Formula, Space group, Theory, Volume-specific absorption cross-section σ_abs/V of a small sphere in H₂O (400–700 nm) [μm²/μm³], Volume-specific absorption cross-section σ_abs/V of a small sphere in H₂O (700–1350 nm) [μm²/μm³]
TiCu3Zn, "Cmcm, no. 63", r²SCAN, 14, 5.7
Y4As3Te, "Pmmm, no. 47", r2SCAN+rVV10, 9.8, 10
Sc4Pd2CuGa, "R-3m, no. 166", r²SCAN, 24, 9.6
Yb2YSbO6, "P21/c, no. 14", r²SCAN, 8.1, 5.0
ZnZrTe2, "Amm2, no. 38", r²SCAN, 11, 4.6
Sr2Pt2Ga3Sn, "Cm, no. 8", r²SCAN, 22, 6.3
PtCuAg2, Pmm2, r²SCAN, 21, 5.1
BaMgTl, P4/nmm, r²SCAN, 18, 7.1
Zr2Pd3, "I4/mmm, no. 139", r²SCAN, 13, 8.2
Na3N, "P6/mmm, no. 191", r²SCAN, 17, 7.0
Pt4Ag, "I4/mmm, no. 139", r²SCAN, 14, 2.5
Nb2FeAl3, "P63/mmc, no. 194", r²SCAN, 12, 4.5
ScZr3Ti2, "P-62m, no. 189", r²SCAN, 13, 3.9
Y4Ru3Zn, "P4/mmm, no. 123", r²SCAN, 19, 6.4
Ca8NiCu2, "C2/m, no. 12", r2SCAN+rVV10, 56, 5.6
La3Y2In3, "Immm, no. 71", r²SCAN, 18, 4.5